Calculated properties

| Formula | Symmetry | Case | Method | Remark | Result |
|---|---|---|---|---|---|
| CuAl2 | I4/mcm | randomly placed interstitial N atoms, 6.2 per 100 lattice sites, atoms at rest, averaged over directions | r²SCAN + Kubo-Greenwood on PBEsol geometries | not checked against measurements | residual electrical resistivity 55.9 μΩ cm; concentration-normalised residual resistivity of the defects 9.0 μΩ cm per % of sites |
| thermal ALD of Mo3Si on Si-terminated Mo3Si(110) from MoF6, then Si3H8 | - | doses: 10 Pa for 2 s then 100 Pa for 10 s, with 5 s purges | a mean-field microkinetic model on RPBE//rev-vdW-DF2 (worse than guessing on published processes) | this model missed its lab check; some by-products' volatility is assumed; saturation is unsure, as dense layers rebuild the surface; self-limited growth, off the film's composition; the amount may depend on the film's assumed reach | net number of Mo atoms deposited per unit area per cycle at 200 °C 6.6 atoms/nm²; net number of Si atoms deposited per unit area per cycle at 200 °C 13 atoms/nm²; net number of Mo atoms deposited per unit area per cycle at 300 °C 8.3 atoms/nm²; net number of Si atoms deposited per unit area per cycle at 300 °C 16 atoms/nm²; net number of Mo atoms deposited per unit area per cycle at 400 °C 7.2 atoms/nm²; net number of Si atoms deposited per unit area per cycle at 400 °C 14 atoms/nm² |